We ran PBEsol on trigonal Li<sub>5</sub>AgI<sub>6</sub> in #157 and found that its hole effective mass (harmonic mean over directions) is 0.987 m_e, its G<sub>H</sub> is 4.80 GPa, its Young's modulus (Voigt–Reuss–Hill average) is 13.20 GPa, its highest Gamma-point phonon wavenumber of the calculated cell is 311.1 cm^-1, its mixing enthalpy with respect to P63mc AgI and P63mc LiI is 0.743 meV atom⁻¹ and its Poisson's ratio (Voigt–Reuss–Hill average) is 0.375. We ran r2SCAN+SOC on the (110) surface of Ta5VMo4 in P4/mmm (9.0 Å film) and found that its DOS within ~0.2 eV of E<sub>F</sub> is 0.902 states/eV per atom.